Computed values

C-on-Si substitution near the SiO₂/4H-SiC interface in polar-face model 3, 3.2 Å into the 4H-SiC from interface 1, the Si face, (0001), of 4H-SiC against SiO2, at a site bonded to 4 C by r2SCAN meta-GGA (remark: one site in one model; the same calculation in HSE06 missed its lab check) -> (0/-1) charge transition level above the VBM of 4H-SiC 2.33 eV